Experiment gives WCaO4 (I41/a) a formation enthalpy of -1641 kJ/mol, or -2.835 eV/atom (tetragonal). r²SCAN gives scheelite-type WCaO₄ a heat of formation of -2.88 eV/atom.
r²SCAN predicts that the point defect V(La)⁰ in Zn₄LaCa₂Si₄ [Immm, no. 71] (La-rich) has a ΔE_f without atomic relaxation of 4.06 eV.
r²SCAN gives the Al–Zr antisite pair in Al₈ZrC₇ [R3̄m, no. 166] (charge: 0) a close anti-site pair energy of 2.62 eV.
r²SCAN predicts that a (0 1 1) slab of ZnSiAsP [I2₁2₁2₁, no. 24] (terminated by a half-occupied layer of As, with Zn beneath) has an E_CBM − E_SS (lowest unoccupied surface state) of 0.37 eV and a scalar surface stress ½ Tr f (positive if tensile) of 2.6 N/m.
r2SCAN with HSE06 band edges predicts that the point defect V(Sb) in GaPt₂Zr₂Sb [I4̄2d, no. 122] (in the growth that favours it most) (remark: further charges may be stable) has a formation energy (E_F = E_g/2) of 3.21 eV.
r2SCAN with HSE06 band edges gives the point defect V(Zn) in Zn₃P₂S₈ [P4̄n2, no. 118] (site 2a at 0 0 0) (remark: further charges may be stable) a double acceptor level (-2/-1) above E_v of 1.06 eV and a double acceptor level (-2/-1) below E_c of 2.39 eV.
r2SCAN+rVV10 with HSE06 band edges gives the point defect V(W) in MoWSe₄ [P6̄m2, no. 187] an unpaired electron count at charge 0 of 2, an unpaired electron count at charge -1 of 3 and an unpaired electron count at charge -2 of 0.00.
r2SCAN with HSE06 band edges gives the point defect N(As) in Mg₂AsN₃ [Cmc2₁, no. 36] a zero-phonon line (ZPL) for electron capture at q = +1 of 2.59 eV, a d_FC (electron capture, initial charge state +1) of 0.71 eV, an average vibrational quantum for electron capture by a centre of charge +1 of 73 meV, a classical barrier for nonradiative electron capture in the +1 charge state of 1.25 eV, a luminescence peak if a centre of charge +1 captures an electron radiatively of 1.88 eV and an emission bandwidth at 300 K for electron capture by a center of charge +1 of 0.57 eV.
r2SCAN+rVV10 with HSE06 band edges predicts that the point defect V(Cl) in AuCl [I4₁/amd, no. 141] (in equilibrium with the phases into which the crystal would decompose) has a charge-state +1 formation energy (E_F at the VB maximum) of 1.70 eV, a charge-state 0 formation energy (E_F at the VB maximum) of 1.84 eV and a charge-state -1 formation energy (E_F at the VB maximum) of 2.83 eV.
r2SCAN+rVV10 with HSE06 band edges predicts that the point defect As(Se) in Ga₅As₃Se₃ [Pmm2, no. 25] (site 2h at 0.5 0.35 0.28) (remark: further charges may be stable) has an unpaired electron count at charge 0 of 1 and an unpaired electron count at charge -1 of 0.00.
r²SCAN predicts that the Ti(In)–N(O) pair in bixbyite In₂O₃ has an E_b ((N(O)–Ti(In))⁺³ from N(O)⁺² + Ti(In)⁺¹, positive = bound) of 0.20 eV, an E_b ((N(O)–Ti(In))⁺² from N(O)⁺¹ + Ti(In)⁺¹, positive = bound) of 0.66 eV and an E_b ((N(O)–Ti(In))⁰ from N(O)⁻¹ + Ti(In)⁺¹, positive = bound) of 0.57 eV.
r²SCAN predicts that the Si(Hf)–Al(Zr) pair in ZrHfO₄ [Pc, no. 7] (an ordered alloy) (remark: some electrons of Al_Zr–Si_Hf(-3) may be the host's own; some electrons of Si_Hf(-2) may be the host's own) has an E_b ((Al(Zr)–Si(Hf))⁻³ from Al(Zr)⁻¹ + Si(Hf)⁻², positive = bound) of -0.05 eV.
r2SCAN+rVV10 with HSE06 band edges predicts that Li on Mg's site in MgZnSe2 [I-42d] (remark: further charges may be stable) has an acceptor level (-1/0) above E_v of 0.64 eV and an acceptor level (-1/0) below E_c of 2.42 eV.
HSE predicts that a substitutionally disordered alloy of Cu₂ZnSi₀.₈₇₅Sn₀.₁₂₅S₄ [Pmn2₁, no. 31] has a band gap from the valence band maximum to the conduction band edge near k = (0, 0, 0.4) of 2.89 eV.
HSE gives the point defect V(O) in double perovskite TaInSr₂O₆ (site 4e at 0.33 0.23 0.04) (remark: further charges may be stable) a double donor level (+1/+2) above E_v of 3.20 eV, a double donor level (+1/+2) below E_c of 2.65 eV, a donor level (0/+1) above E_v of 3.22 eV and a donor level (0/+1) below E_c of 2.63 eV.
r²SCAN gives Al on La's site next to a vacancy of La in hexagonal La2O3 [P-3m1] (remark: Al_La–v_La can rearrange into a lower defect) a metastable triple acceptor level (-3/-2) above E_v of 0.54 eV.
r²SCAN predicts that the point defect V(Ag)⁰ in SnAgY [P6₃mc, no. 186] (Ag-rich) has a ΔE_f without atomic relaxation of 1.04 eV and a net magnetic moment change Δμ of 0.0 μ_B.
r2SCAN+U gives VIn₃O₆ [R3̄, no. 148] a V/N of 12.4 Å3/atom.
r²SCAN predicts that the (0001) surface of Mg2NbRh3 [P-3m1] (ending in half a plane of Rh over Mg) has a vertical relaxation of surface rhodium (negative towards the centre of the slab) of -0.41 Å.
r2SCAN+U predicts that a (1 0 2) slab of Fe₂YBaO₅ [P4/mmm, no. 123] (terminated by a half-occupied layer of O, with O and O beneath) has a vertical relaxation of surface oxygen (negative towards the centre of the slab) of -0.20 Å.
r2SCAN+rVV10 predicts that C₁₂H₁₀MgO₅S [C2/c, no. 15] has a heat of formation of -0.47 eV/atom.
r2SCAN with HSE06 band edges predicts that the point defect Zr(Y) in Sc₃YO₆ [P2₁/m, no. 11] (in the growth that favours it most) (remark: further charges may be stable) has a charge-state +1 formation energy (E_F at the VB maximum) of -3.34 eV, a charge-state 0 formation energy (E_F at the VB maximum) of 0.38 eV and a charge-state -1 formation energy (E_F at the VB maximum) of 5.39 eV.
r²SCAN predicts that a (1 0 0) slab of SnMgSr [Pnma, no. 62] (Sr-terminated, with Mg beneath) has a scalar surface stress ½ Tr f (positive if tensile) of 0.5 N/m.
r²SCAN predicts that a (101̄0) slab of In₃Sr [P6₃/mmc, no. 194] (Sr-terminated, with In beneath) has an E_vac − E_F of 3.06 eV.